Simulation summary

crystal & space group & case & functional & result \\
\hline
TiCuAl2 & P4/mmm & on the lattice of ScCuAl2 & HISS & DOS within ~0.2 eV of E$_{F}$ 0.380 states/eV per atom; average Fermi velocity 5.666 10⁵ m/s \\
Bi$_{2}$SbS & R-3m & - & optB88-vdW & DOS within ~0.2 eV of E$_{F}$ 0.572 states/eV per atom; average Fermi velocity 9.095 10⁵ m/s \\
HfAgZn2 & Fm-3m & - & PBEsol+SOC & DOS within ~0.2 eV of E$_{F}$ 0.469 states/eV per atom; average Fermi velocity 5.092 10⁵ m/s; Voigt–Reuss–Hill shear modulus 40.68 GPa; aggregate Young's modulus Y (VRH) 109.9 GPa; single-crystal elastic constant C11 151.3 GPa; single-crystal elastic constant C12 108.7 GPa \\
Mg6Cu2Pd & P-3m1 & - & r2SCAN & DOS within ~0.2 eV of E$_{F}$ 0.292 states/eV per atom \\